First-principles data

* W2SeS2Te (Cm, no. 8): HSE12s calculated band gap 0.8 eV
* CdZnO2 (R3m, no. 160): DFT (r2SCAN) (remark: doubtful) mean lattice thermal conductivity at 300 K 6.879 W/(m K), lattice thermal conductivity along the c axis at 300 K 4.074 W/(m K), mean lattice thermal conductivity at 300 K with a single isotope of each element 7.072 W/(m K)